α-cristobalite SiO2(101) with 4.9 single silanols per nm², reaction O-Mn(iPr-amd)* + N2H4 → O-Mn(NHNH2)* + HiPr-amd (co-reactant's ligand exchange; following O-H* + Mn(iPr-amd)2 → O-Mn(iPr-amd)* + HiPr-amd; the grafted Mn is bonded to one O and one OH of the surface; iPr-amd = N,N'-diisopropylacetamidinato), 1.63 nm² cell | r²SCAN+rVV10 | zero-point energy correction to the activation energy from the adsorbed state: -0.13 eV | ZPE correction to the apparent activation barrier, measured from the separated reactants: -0.03 eV | ΔZPE_ads before reaction: 0.11 eV | ΔZPE of reaction (separated reactants → separated products): 0.08 eV
Si(110) with a monolayer of H (one on each outermost Si atom), etch step (*Si)(*SiH)2Si• + FNO(g) → (*Si)(*SiH)2SiF + NO(g) (the dangling bond taking F from FNO), cell area 1.25 nm² | r²SCAN+rVV10 (remark: other bonds change too) | ZPE correction to the activation energy from the adsorbed state: -0.02 eV | change in zero-point energy from the separated reactants to the transition state: 0.02 eV
otherwise H-saturated Ge(110), reaction Ga(C2H5)3(g) → Ga(C2H5)2* + C2H5* (dissociative adsorption) at two bonded surface atoms (bare Ge and bare Ge), 1.36 nm² supercell | r²SCAN+rVV10 | zero-point energy correction to the activation energy from the adsorbed state: -0.03 eV | ZPE correction to the apparent activation barrier, measured from the separated reactants: -0.03 eV | ΔZPE_ads before reaction: 0.00 eV | ZPE correction to the reaction energy, separated reactants → product: 0.03 eV